{"compound": "trigonal cesium hexafluorohafnate", "space_group": "P-3m1", "system": "Nb-for-Hf substitution (Nb_Hf)", "method": "hybrid DFT (HSE06)", "transition level above valence band (+1/0) [eV]": 5.33, "transition level below conduction band (+1/0) [eV]": 4.25, "transition level above valence band (0/-1) [eV]": 7.48, "transition level below conduction band (0/-1) [eV]": 2.10, "transition level above valence band (-1/-2) [eV]": 9.17, "transition level below conduction band (-1/-2) [eV]": 0.41}
{"compound": "Sc2Ni2In", "space_group": "P4/mbm", "system": "(201) surface, ending in Ni over Sc", "method": "DFT (r2SCAN)", "surface energy [J/m²]": 1.4}
{"compound": "rhombohedral PdFe2MgO6", "space_group": "R3", "system": "O diffusion via vacancies, ion charge: -2, path: the easiest that leads in all three directions", "method": "r2SCAN+U on a learned potential's paths", "migration barrier in all three directions [eV]": 1.39}
{"compound": "tetragonal VZrGe(001) surface", "space_group": "I4/mmm", "system": "top layer Zr, then Ge", "method": "DFT (r2SCAN)", "tensile surface stress averaged over directions [N/m]": -1.1}
{"compound": "monoclinic Ca6K2Si4O15", "space_group": "P2/c", "system": "vacancy on the Si sublattice (V_Si), Wyckoff position 4g (0.22, 0.21, 0.24)", "method": "r2SCAN with HSE06 band edges", "transition level above valence band (+1/0) [eV]": 1.78, "transition level below conduction band (+1/0) [eV]": 4.88, "transition level above valence band (0/-1) [eV]": 2.86, "transition level below conduction band (0/-1) [eV]": 3.80, "transition level above valence band (-1/-2) [eV]": 2.87, "transition level below conduction band (-1/-2) [eV]": 3.79}
{"compound": "monoclinic BiAg5O4(010) surface", "space_group": "P21/c", "system": "top layer half a plane of Ag, then O, from the bulk band edges", "method": "hybrid DFT (HSE06)", "electron affinity [eV]": 2.6}
{"compound": "rhombohedral ordered Hf0.75Zr0.25S2", "space_group": "R-3m", "system": "Nb-for-Hf substitution (Nb_Hf)", "method": "r2SCAN+rVV10 with HSE06 band edges", "zero phonon line (hole capture at charge 0) [eV]": 1.07, "relaxation energy (hole capture at charge 0) [eV]": 0.32, "mean phonon energy (hole capture at charge 0) [meV]": 33, "lower bound on the Huang Rhys factor (hole capture at charge 0)": 9.8, "classical barrier to nonradiative capture (hole capture at charge 0) [eV]": 0.44, "emission peak if radiative (hole capture at charge 0) [eV]": 0.75}
{"compound": "hexagonal La4CaSi3O13(10-10) surface", "space_group": "P63", "system": "top layer O, then O and SiO, from the bulk band edges", "method": "hybrid DFT (HSE06)", "ionization energy [eV]": 7.7}